At the AM05 level, monoclinic Cu2SiTe3 (Cm) shows a density of states within about 0.4 eV of the Fermi level of 0.176 states/eV per atom.

At the PBEsol level, gallium on the silicon site (Ga_{Si}) (5-fold site) in orthorhombic SnPt4La2Si3 (C222) (1 out of 9) shows a density of states within about 0.4 eV of the Fermi level of 0.493 states/eV per atom.

According to r2SCAN+SOC, hafnium on the calcium site (Hf_{Ca}) in tetragonal Pd5LaCaP2 (P4/mmm) (1 out of 4) has a density of states within about 0.4 eV of the Fermi level of 0.276 states/eV per atom.

At the HSE12 level, bismuth on the germanium site (Bi_{Ge}) in orthorhombic GeSi6C (Amm2) (1 out of 4) shows a density of states within about 0.4 eV of the Fermi level of 0.094 states/eV per atom.